Calculations on C<sub>13</sub>H<sub>8</sub>Br<sub>2</sub>ClN<sub>3</sub>O<sub>2</sub> in P-1 with r2SCAN+rVV10 shifted to the HSE06 gap yield an E<sub>onset</sub> (direct absorption, α = 1/μm) of 2.98 eV, a theoretical offset of the absorption onset above the band gap of 0.05 eV, an E<sub>onset</sub> (direct absorption, α = 10/μm) of 3.18 eV, an α<sub>dir</sub>(589 nm) of 0.00 per μm and an ideal PCE at 0.5 μm absorber thickness (direct transitions only) of 4.7 %.